Calculations on ordered Mg0.5Zn0.5O [#123] with DFT (PBEsol) yield an elastic Debye temperature of 695.6 K.
Calculations on CoIr3 [Pm-3m] with PET-OMat-S (machine-learned potential) yield an elastic Debye temperature of 407.3 K.
With PET-MAD-S 1.6 (machine-learned potential), we obtain for ordered Cd0.5Hg0.5ZrS3 [#155] an elastic Debye temperature of 300.4 K.
Calculations on Sn3CSi12 [#156] with PET-OMat-S (machine-learned potential) yield an elastic Debye temperature of 428.8 K.
With MACE-MPA-0 (machine-learned potential), we obtain for InAlSO2 [#1] an elastic Debye temperature of 379.1 K.
With DFT (PBE), we obtain for ordered In0.75Al0.25N [#6] an elastic Debye temperature of 441.0 K.
With PET-OMat-S (machine-learned potential), we obtain for ordered Al0.5In0.5P [#115] an elastic Debye temperature of 374.6 K.
Calculations on MnNi2Pd3Ge3 [#38] with SevenNet-0 (machine-learned potential) yield an elastic Debye temperature of 208.6 K.
With SevenNet-0 (machine-learned potential), we obtain for LaLuRh6B4 [#191] an elastic Debye temperature of 360.2 K.
With DFT (PBEsol), we obtain for ordered MgSn0.5Ge0.5N2 [#7] an elastic Debye temperature of 543.0 K.
With DFT (PBEsol), we obtain for In6As3SbP2 [#157] (remark: doubtful) an elastic Debye temperature of 227.2 K.
Calculations on ordered BaZr0.5Ti0.5O3 [#225] with DFT (LDA) yield an elastic Debye temperature of 587.6 K.
With SevenNet-0 (machine-learned potential), we obtain for AlZn3 [#194] an elastic Debye temperature of 195.6 K.
With Stillinger-Weber (force field), we obtain for ordered CdS0.5Te0.125Se0.375 [#156] an elastic Debye temperature of 276.1 K.
Calculations on Ti2TaNi3Ge3 [Amm2] with PET-OMat-S (machine-learned potential) yield an elastic Debye temperature of 383.7 K.
With PET-MAD-S 1.6 (machine-learned potential), we obtain for Si3GeSn2 [#44] an elastic Debye temperature of 326.7 K.